1. amorphous Ga-Zn oxide (Ga:Zn = 5:1), O atom (bonded to 3 Ga; to 2 Ga without the defect; 2.82 Å from the defect) at an O vacancy holding one H (charge +1; as H on metal; the missing O was bonded to 3 Ga; nearest metals Ga at 1.6 Å, Ga at 1.9 Å, Ga at 3.0 Å, Ga at 3.2 Å and Ga at 3.6 Å): DFT (r2SCAN) (remark: not checked against measurements; a learned potential made the glass; includes a lasting rearrangement of the glass; without the cell's charged background, about 0.2 eV higher per unit of positive charge; with the core hole its sign may differ) initial-state chemical shift of the O 1s binding energy from its mean in the defect-free film -0.14 eV, initial-state contribution to the O 1s binding energy shift, referenced to the same atom with no defect present 0.28 eV
2. monoclinic (P21/c) HfO2 with N on 3.12% of the anion sites and H on 3.12% of the anion sites, stress-free, Hf32O60N2H2 cell: DFT-LDA (remark: not checked against measurements) energy relative to the polar o-phase (Pca2_1) -65.6 meV per formula unit
3. beta-Ga₂O₃, sulfur-iron pair (S_O–Fe_Ga), charge +2, spin 5/2, on the O site with 3 Ga at a mean 1.91 Å and the Ga site with 6 O at a mean 2.00 Å, about C1 symmetry, nucleus: O with 3 Ga at 1.89 to 2.07 Å and 1 Fe at 2.10 Å, 2.1 Å from the atom with the most spin: hybrid DFT (HSE06) smallest-magnitude principal value of the ¹⁷O hyperfine tensor -6.54 MHz, ¹⁷O A-tensor eigenvalue of intermediate magnitude -7.18 MHz, oxygen-17 hyperfine interaction tensor eigenvalue farthest from zero -13.7 MHz, core spin-polarisation contribution to A_iso(¹⁷O) 1.89 MHz
4. 4H-SiC, substitutional tantalum on the silicon site, 4H polytype, charge 0, spin 1/2, on the quasi-cubic site of Si, about C1 symmetry, nucleus: Si with 4 C at 1.85 to 1.89 Å, 3.18 Å from the atom with the most spin, mean of 2 alike: hybrid DFT (HSE06) (remark: not fully relaxed; the isotropic part lacks core polarization) smallest-magnitude principal value of the ²⁹Si hyperfine tensor -28.1 MHz, intermediate-magnitude principal value of the ²⁹Si hyperfine tensor -28.4 MHz, largest-magnitude principal component of A(²⁹Si) -32.9 MHz
5. (111)-oriented TiN with one NH on every N site of the next growth layer, O atom (in H2O, which has no bond to the surface; bonded to 2 H; accepting an H bond from N, donating an H bond to O) of reacted H2O2 (split into O (on Ti) and H2O (with no bond to the surface)), coverage 1.08 per nm²: r²SCAN+rVV10 (remark: an idealized termination; other products may be lower) smallest bond length d(O–H) 0.96 angstrom, longest O-H bond distance 0.99 angstrom, H···acceptor distance of the hydrogen bond accepted from N 2.23 angstrom, H···O distance as donor D in D–H···O 1.72 angstrom, Δz above the uppermost heavy atom of the adsorbate-free surface 2.7 angstrom
6. m-HfO₂(010) between two W(110) contacts (5.6 extra O/nm²), Hf atom (bonded to 8 O at 2.01 to 2.36 Å; bonded to the added O; 3.1 Å into the monoclinic HfO2(010) from the electrode's outer plane) at interstitial O (1.3 Å outside the electrode's outer plane) in a stack: PBEsol ΔSCF on r²SCAN geometries (remark: atoms' shifts narrowly missed their lab check; one small model of the interface; a final state screened by an electron from the metal, up to 1 eV under the poorly screened one; the oxide's binding energies are probably too high) Hf 4f BE shift vs. HfF₄(g) (solid from EF, gas from E_vac) -8.35 eV
7. S-doped AlN (P63mc, 2.78% of N sites substituted, 1.3×10²¹ cm⁻³), periodic array of neutral dopants, at the undoped r2SCAN lattice, site symmetry m: DFT (r2SCAN) (remark: not checked against measurements) mean bond distance between the sulfur atom and its first neighbours 2.234 angstrom, shortest S nearest-neighbor distance 2.200 angstrom, largest distance from S to a nearest neighbor 2.290 angstrom, S displacement from the substitutional site 0.08 angstrom, spin magnetic moment per dopant atom 1 μ_B, average first-nearest-neighbor (1NN) distance at the host site prior to substitution 1.891 angstrom
8. gas-phase oxidative-addition reaction [Ir(acac)(CO)] + H₂S → [IrH(acac)(SH)(CO)], acac: acetylacetonate: ωB97X-D3(BJ) ΔS of reaction at 1 bar and 298 K -153.8 J/(mol K), ZPE contribution to the enthalpy of reaction 8.5 kJ/mol
9. amorphous InGaZnO_x (In/Ga/Zn molar ratio 2/3/1), Zn atom (bonded to 4 O at 1.92 to 2.08 Å), defect-free, quenched sample 6: HSE06 on r²SCAN geometries (remark: such values missed their lab check; a learned potential made the glass) ⁶⁷Zn NMR quadrupolar coupling parameter C_Q 21.5 MHz
10. P replacing In near the interface between pseudomorphic In₀.₅Ga₀.₅As and the InP(001) substrate, 1.0 Å into the InP from interface 1, at a site bonded to 2 As + 2 P: hybrid DFT (HSE06) (remark: one site in one model; this method missed its lab check) +2/+1 CTL relative to the In₀.₅Ga₀.₅As VBM 0.42 eV, thermodynamic transition level (+2/+1), energy below the conduction band edge of In₀.₅Ga₀.₅As 0.09 eV, +2/+1 CTL relative to the InP VBM 0.88 eV, thermodynamic transition level (+2/+1), energy below the conduction band edge of InP 0.44 eV
11. α-Al₂O₃, interstitial manganese atom, charge +3, 2 unpaired electrons, no free-carrier scattering, 1e20 defects/cm³, averaged over directions: r²SCAN + T-matrix and Boltzmann transport (remark: this method missed its lab check on dopants that give free carriers; the defect's scattering is probably a little low; leaves out scattering by the defect's spin or reorientation) phonon thermal conductivity at 300 K including only the defect's force-constant perturbation and not its mass 29.7 W/m-K
12. Ge-topped Si(001)-2×1 surface, otherwise adsorbate-free, band of the Si-H stretch of SiH bonded to two Ge and Si (one mode per cell) at the reacting site after the step SiH2* → SiH* + H* (bridging neighbouring atoms of two dimers in one row (Ge and Ge)), 2.4 nm² cell: DFT (PBEsol) (remark: not checked against measurements; the product may have lower forms; rough, from few k-points) infrared intensity per cell, sum of the two in-plane polarizations 340 km/mol
13. chlorine-passivated Si₀.₅Ge₀.₅(100)-2×1 surface with a single Cl bonded to every dimer atom, etch step (*Ge)2GeCl2 + HCl(g) → (*Ge)GeCl3 + *GeH (HCl breaking the Ge-Ge back bond; once the site has reacted with 1 HCl), at the Ge that starts bonded to Cl at 2.17, Cl at 2.18, Ge at 2.45 and Ge at 2.46 Å, whose 2.46 Å bond breaks, 1.22 nm² cell: r²SCAN+rVV10 (remark: includes the strain of a crowded layer; one random arrangement of the alloy) Ge-Cl distance at the transition state (a bond that the reaction forms) 2.50 Å, Ge-H distance at the transition state (a bond that the reaction forms) 2.08 Å, chlorine–hydrogen separation in the transition state for the bond that breaks 1.38 angstrom, TS bond distance of the Ge–Ge bond cleaved in the reaction 3.32 angstrom, lower-bound value of the transition structure's imaginary frequency 229 cm^-1
14. the reaction CH3NC(CH3)N* → CH3NC(CH2)N* + H* on Al-terminated NiAl(100): optB88-vdW//rev-vdW-DF2 (remark: the same calculation in rev-vdW-DF2 missed its lab check) Ea from the adsorbed reactant 1.09 eV
15. amorphous HfO₂ surface with 6.7 OH groups per nm², band of the symmetric Mo-O stretch of O bonded to Hf and Mo (mixed with the bend of OH bonded to two Hf; 2 modes per cell) at the reacting site after the step O-H* + MoO2Cl2 → O-MoO2Cl* + HCl, 1.2 nm² cell: r²SCAN+rVV10 (remark: such values missed their lab check in r2SCAN+rVV10; one small patch, and a learned potential made the glass; the product may have lower forms) harmonic wavenumber of the lowest mode in the band 848 cm^-1, highest harmonic normal-mode frequency within the band 861 cm^-1, harmonic vibrational wavenumber for light polarised along the surface normal 860 cm^-1, harmonic wavenumber ν̃ probed by an in-plane electric field 855 cm^-1
16. initially bare m-WO₃(001) after adsorption of 2.8 HCl/nm², 1.08 nm² cell: HSE06//r²SCAN+rVV10 valence band maximum of the slab's upper half relative to vacuum -8.57 eV, LUMO energy of the top half of the slab with respect to the vacuum level -6.27 eV
17. an O vacancy with added 2 H near the interface of amorphous HfO2 on amorphous Al2O3, 0.1 Å into the amorphous Al2O3 from interface 1: hybrid DFT (HSE06) (remark: one site in one model; the passivant doesn't stay bonded at the defect; this method missed its lab check) isotropic hyperfine coupling constant A_iso of the 27Al nucleus with the most spin density, charge state +3 720.4 MHz
18. InN, interstitial lithium atom, with chemical potentials relative to the elements of -0.84 eV for Li: r²SCAN with HSE06 band edges (remark: an unsure finite-size correction; a lower state may be missing; not checked against measurements) E_form at the VBM (q = +1) -0.83 eV, formation energy with the Fermi level at midgap -0.49 eV
19. (100) crystal plane of beta-phase ZrF₄, as a surface, reaction Zr* + 4 F* + 3 Hacnac(g) → Zr vacancy + ZrF(acnac)3(g) + 3 HF(g) (acnac = 4-iminopent-2-en-2-olate) at a top Zr atom (originally bonded to 6 F), 1.54 nm² cell: RPBE//r²SCAN+rVV10 (remark: r2SCAN+rVV10 missed its lab check on which materials etch) overall ΔE per removed atom 2.31 eV
20. AlN, substitutional platinum on the aluminum site, charge +2, spin 1/2, about Cs symmetry, nucleus: Al with 4 N at 1.86 to 1.95 Å, 3.23 Å from the atom with the most spin, mean of 2 alike: PBEsol on HSE06 geometries ²⁷Al nuclear quadrupole coupling constant (NQCC) 6.57 MHz, Voronoi spin population of the atom 0.009 electrons
21. bare Cu(100), C atom (bonded to H and 2 C, and to Cu of the surface; one of 3 alike) of intact adsorbed Ru(EtCp)2, coverage 0.99 per nm²: RPBE ΔSCF on r²SCAN+rVV10 geometries (remark: its lab check passed, but had no case like this; partly dissociated, with a bond stretched by over 18%) EB(C 1s) (EF = 0, calibrated to one experimental line) 284.27 eV
22. W(110) surface with a 1/2 ML (2×1) oxygen overlayer in threefold sites, Si atom (in C3H9Si; bonded to 3 C, and to O of the surface) of reacted SiMe3Cl (split into C3H9Si (on O) and Cl (on W)), coverage 0.88 per nm²: r²SCAN+rVV10 (remark: other products may be lower) smallest bond length d(Si–C) 1.85 angstrom, longest Si-C bond distance 1.86 angstrom, length of the Si-O bond to the substrate 1.73 angstrom, Δz above the uppermost heavy atom of the adsorbate-free surface 2.0 angstrom
23. thermal atomic layer deposition of Rh on Rh(111) using [RhCl(CO)₂]2 and O₂, doses: 10 Pa for 2 s then 100 Pa for 10 s, with 5 s purges: a mean-field microkinetic model on rev-vdW-DF2 (worse than guessing on published processes) (remark: this model missed its lab check; the model has no sink for the precursor's carbon, so any that stays limits growth; the film may be impure; by-products leave only because the model's crowding weakens their binding; near this end, growth may be false, as it's under a layer whose volatility is assumed) lower bound of the atomic layer deposition temperature window, scanned over 50–400 °C 250 °C
24. Mg-substituted m-phase HfO₂ (P21/c) with a Mg cation fraction of 6.25% and a compensating O-vacancy fraction of 3.12%, clamped to the polar phase's (111) plane at 0% biaxial strain, in its own lowest orientation, one quasi-random Hf30Mg2O62 cell: r²SCAN+rVV10 (remark: the monoclinic phase is strongly distorted) mean bond length at Mg sites 2.100 angstrom